Calculated properties

According to PET-MAD-S 1.6 (machine-learned potential), the (110) facet of Ta4Mo5 [I4/mmm, tetragonal] (slab thickness = 20.3 Å) has a surface formation energy of 2.8 J m-2.